Calculated properties

amorphous HfO2 with 6.7 OH per nm², O atom (bonded to C, and to Hf of the surface; accepting an H bond from O) of intact adsorbed HCHO, coverage 0.84 per nm² / PBEsol ΔSCF on r2SCAN+rVV10 geometries (remark: its lab check passed, but had no case like this; one small patch, and a learned potential made the glass; at best metastable, as a reacted form is lower; a bond of the surface opens) / core-level O 1s binding energy (from the vacuum level of the adsorbate-free surface, calibrated to one measured line) 536.17 eV / core-level O 1s binding-energy shift (relative to the substrate's own line) 1.66 eV